First-principles data

Nb2TiCN2 [P-6m2, no. 187] was studied in DFT (PBEsol), where its mean atomic volume equals 11 A^3/atom.
Within EAM (force field), Al2CuTi [R3m, no. 160] is found to have a Hill shear modulus of 31.05 GPa, a VRH Young's modulus of 82.81 GPa, a C11 of 137.3 GPa, a C12 of 68.16 GPa, a C13 of 50.65 GPa and a C33 of 134.3 GPa.
IrCu2Nb [P4/mmm, no. 123] (lattice parameters set to NbRu2Ir values) was studied in DFT (PBEsol), where its average nearest-neighbour interatomic distance equals 2.728 angstrom and its average of the 12 shortest interatomic distances from the Cu site equals 2.730 angstrom.
VMoC2 [R-3m, no. 166] was studied in DFT (PBEsol), where its mean density of states in a window of roughly ±0.2 eV centred on E_F equals 0.555 states/eV per atom, its average band velocity magnitude at E_F equals 5.160 10⁵ m/s, its Hill shear modulus equals 201.8 GPa, its VRH Young's modulus equals 506.2 GPa, its C11 equals 601.1 GPa and its C12 equals 196.4 GPa.